Calculated properties

zinc-blende cadmium(II) selenide, +3% biaxial strain in the (111) plane, other dimensions held | HSE | calculated band gap 1.28 eV; vs lab value: unstrained CdSe (zincblende, F-43m): band gap 1.67 eV